| crystal | symmetry | case | method | remark | result |
|---|---|---|---|---|---|
| wurtzite aluminum nitride | - | Mg-on-Al substitution neighboring a Si-on-Al substitution, charge +1, spin 1/2, about C1 symmetry, nucleus: N with 4 Al at 1.89 to 1.90 Å, 2.91 Å from the atom with the most spin | r²SCAN on HSE06 geometries | - | ¹⁴N NQCC 0.41 MHz; N↑ − N↓ in the atom's Voronoi cell 0.063 electrons |
| c-boron nitride | - | Mg-on-B substitution neighboring H in an interstitial position, charge +1, spin 1/2, about Cs symmetry, nucleus: N with 3 B at 1.52 Å and 1 Mg at 1.86 Å, with the most spin | HSE06 | probably depends on the cell's size; the sign means little, as η is near 1 | ¹⁴N NQCC 0.23 MHz; η 0.94 |
| beta-Si3N4 | P63/m | interstitial Ag, charge -2, spin 1/2, about Cs symmetry, nucleus: N with 4 Si at 1.75 to 1.93 Å, 1.92 Å from the atom with the most spin | r²SCAN on HSE06 geometries | this charge is never the stable one | ¹⁴N NQCC -0.99 MHz; N↑ − N↓ in the atom's Voronoi cell 0.092 electrons |
| sinoite (disilicon dinitride oxide) | - | B-on-Si substitution neighboring a P-on-Si substitution, charge -1, spin 1/2, about C1 symmetry, nucleus: N with 3 Si at 1.71 to 1.75 Å, 3.03 Å from the atom with the most spin | r²SCAN on HSE06 geometries | this charge is never the stable one | ¹⁴N NQCC -2.25 MHz; N↑ − N↓ in the atom's Voronoi cell 0.049 electrons |